First-principles data

When tetragonal La₂Ag₃ in I4/mmm is calculated with r2SCAN, the resistivity times mean free path along worst axis is 22.2 ×10⁻¹⁶ Ω m².